With RPBE//r2SCAN+rVV10, we obtain for the reaction Sn(NH3)2* + 4 F* → Sn vacancy + SnF4(NH3)2(g) at a top Sn atom (originally bonded to 5 O and 1 F) on fluorinated rutile SnO2(110) slab with 9.3 surface F per nm² (1.29 nm² cell) (remark: not checked against measurements; a state may be metastable; sensitive to the slab's thickness) a ΔE_des of the etch product of 0.25 eV.
With HSE06-D3(BJ)//r2SCAN+rVV10, we obtain for the reaction In(DME)* + 3 F* → In vacancy + InF3(DME)(g) (DME = 1,2-dimethoxyethane) at a top In atom (originally bonded to 6 F) on (01-12) InF3 (1.17 nm² cell) (remark: not checked against measurements) a ΔE_des of the etch product of 4.42 eV.
With r2SCAN+rVV10, we obtain for the reaction Al(NMe2)2* + F* → Al vacancy + AlF(NMe2)2(g) at a top Al atom (originally bonded to 5 F) on α-AlF3(11-20) slab (1.39 nm² cell) (remark: not checked against measurements; a state may be metastable) a ΔE_des of the etch product of 4.63 eV.
Calculations on the reaction Ni(CH3COO)2* → Ni vacancy + Ni(CH3COO)2(g) at a top Ni atom (originally bonded to 5 Cl) on (10-14) NiCl2 (1.44 nm² cell) with HSE06-D3(BJ)//r2SCAN+rVV10 (remark: not checked against measurements; a structure isn't fully relaxed; another spin state is close in energy) yield a ΔE_des of the etch product of 2.95 eV.
Calculations on the reaction Hf(Me2amd)2* + 2 F* → Hf vacancy + HfF2(Me2amd)2(g) (Me2amd = N,N'-dimethylacetamidinate) at a top Hf atom (originally bonded to 6 F) on HfF4(-111) (1.78 nm² cell) with rev-vdW-DF2//r2SCAN+rVV10 (remark: not checked against measurements) yield a ΔE_des of the etch product of 3.43 eV.
With HSE06-D3(BJ)//r2SCAN+rVV10, we obtain for the reaction Cu(py)2* + Cl* → Cu vacancy + CuCl(py)2(g) (py = pyridine) at a top Cu atom (originally bonded to 3 Cl) on (110) CuCl (1.60 nm² cell) (remark: not checked against measurements; the whole slab distorted, so it may not be the real surface) a ΔE_des of the etch product of 2.50 eV.
With r2SCAN+rVV10, we obtain for the reaction NiH* + F* → Ni vacancy + NiHF(g) at a top Ni atom (originally bonded to 5 F) on (110) NiF2 (1.20 nm² cell) (remark: not checked against measurements; a structure isn't fully relaxed) a ΔE_des of the etch product of 5.51 eV.
Calculations on the reaction In(OH)2* + F* → In vacancy + InF(OH)2(g) at a top In atom (originally bonded to 3 O and 3 F) on fluorinated bixbyite In2O3(111), F areal density 3.4 × 10¹⁴ cm⁻² (1.78 nm² cell) with r2SCAN+rVV10 (remark: not checked against measurements) yield a ΔE_des of the etch product of 6.81 eV.
With RPBE//r2SCAN+rVV10, we obtain for the reaction ZrBr* + 3 F* → Zr vacancy + ZrF3Br(g) at a top Zr atom (originally bonded to 6 F) on glassy ZrF4 (1.39 nm² cell) (remark: not checked against measurements; one site of one small amorphous model) a ΔE_des of the etch product of 1.21 eV.